Within transition-state theory on r2SCAN+rVV10 (no better than guessing on published processes), the initial uptake of Mo(CO)6 after the inhibitor 1-hexyne (100 Pa; a full layer wherever it stays) on bare W(110) versus amorphous Si<sub>3</sub>N<sub>4</sub> with 4.3 NH<sub>2</sub> and 4.3 NH per nm² (precursor partial pressure 10 Pa) (remark: this method missed its lab check on sticking probabilities; first steps on ideal surfaces, not a film's selectivity; one patch of a glass that a learned potential made; the slab has a lower form; this approach missed its lab check on selectivity; uptake on W(110) is rough) is found to have a log10[uptake rate on W(110) / uptake rate on Si<sub>3</sub>N<sub>4</sub>] at 150 °C of -43.7, a log10[uptake rate on W(110) / uptake rate on Si<sub>3</sub>N<sub>4</sub>] at 250 °C of -35.8 and a log10[uptake rate on W(110) / uptake rate on Si<sub>3</sub>N<sub>4</sub>] at 350 °C of -30.4.